First-principles data

CdGaAsS (R3m), +2% biaxial strain in the (0001) plane
functional: GW (G0W0@HSE06)
calculated lowest direct band-gap energy E_dir: 1.625 eV